With PBEsol on rescaled r2SCAN geometries, we obtain for a free-standing 0.92 nm thick (100) film of Mo3Si (Pm-3n) (7 atomic layers, both faces Mo/Si-terminated) a density of states at the Fermi level of 0.711 states/(eV atom). Calculations on a free-standing (110) nanofilm (thickness 4.03 nm) of OsAl intermetallic (Pm3̄m) (19 atomic layers) with DFT-r2SCAN yield a density of states at the Fermi level of 0.656 states/(eV atom). With PBEsol on rescaled r2SCAN geometries, we obtain for a free-standing 0.63 nm diameter [100] nanowire of Cu3Al (Pmmn) (with the a axis shorter than b, 11 atoms per repeat, as Al3Cu8) a density of states at the Fermi level of 0.546 states/(eV atom). Calculations on a free-standing [111] NW (diameter 0.43 nm) of TaC (tantalum carbide) (Fm3̄m) (10 atoms per repeat, as Ta5C5) with PBEsol on rescaled r2SCAN geometries (remark: partly reconstructed from the ideal cut; run without spin, though it may be magnetic) yield a density of states at the Fermi level of 0.312 states/(eV atom). Calculations on Br randomly substituted for Ru in Ru (P6₃/mmc) (6.2 per 100 lattice sites) with DFT-PBEsol yield a density of states at the Fermi level of 0.86 states/(eV atom). Calculations on V randomly substituted for W in W (Im3̄m) (6.0 per 100 lattice sites) with LDA on PBEsol geometries yield a density of states at the Fermi level of 0.43 states/(eV atom). Calculations on a free-standing 2.2 nm thick (0001) film of NbSi2 (P6222) (10 atomic layers) with DFT-r2SCAN yield a density of states at the Fermi level of 0.515 states/(eV atom). Calculations on a free-standing (101̄0) nanofilm (thickness 0.37 nm) of TaSi₂ (tantalum silicide) (P6₂22) (5 atomic layers, both faces Si-terminated and cut 0.66 Å above the next Si layer) with PBEsol + non-self-consistent spin-orbit coupling on rescaled r2SCAN geometries yield a density of states at the Fermi level of 0.521 states/(eV atom). Calculations on Pt randomly substituted for Cu in CuAl₂ intermetallic (I4/mcm) (2.9 per 100 lattice sites, or 9% of the Cu sites) with DFT-PBEsol yield a density of states at the Fermi level of 0.34 states/(eV atom). Calculations on a free-standing (011̄2) nanofilm (thickness 1.48 nm) of Pt₂Al₃ intermetallic (P3̄m1) (21 atomic layers) with DFT-r2SCAN yield a density of states at the Fermi level of 0.295 states/(eV atom). Calculations on I randomly substituted for Rh in Rh (Fm3̄m) (5.8 per 100 lattice sites) with LDA on PBEsol geometries yield a density of states at the Fermi level of 1.3 states/(eV atom). With PBEsol + non-self-consistent spin-orbit coupling on rescaled r2SCAN geometries, we obtain for a free-standing 1.94 nm thick (10-10) film of Al3Ir (P63/mmc) (16 atomic layers, both faces Al-terminated) (remark: partly reconstructed from the ideal cut) a density of states at the Fermi level of 0.191 states/(eV atom). Calculations on a free-standing (110) nanofilm (thickness 0.73 nm) of Ni (Fm3̄m) (6 atomic layers) with r2SCAN on rescaled PBEsol geometries yield a density of states at the Fermi level of 0.947 states/(eV atom). With r2SCAN on PBEsol geometries, we obtain for Cl randomly substituted for Al in Al₃Sc intermetallic (Pm3̄m) (5.8 per 100 lattice sites, or 8% of the Al sites) (remark: many defects may have changed form on relaxing) a density of states at the Fermi level of 0.37 states/(eV atom). With DFT-r2SCAN, we obtain for a free-standing (110) nanofilm (thickness 1.44 nm) of RuSi (ruthenium silicide) (Pm3̄m) (7 atomic layers) a density of states at the Fermi level of 0.255 states/(eV atom). Calculations on a free-standing (100) nanofilm (thickness 0.85 nm) of Mo₂N (molybdenum nitride) (I4₁/amd) (4 atomic layers) with PBEsol on rescaled r2SCAN geometries yield a density of states at the Fermi level of 0.549 states/(eV atom).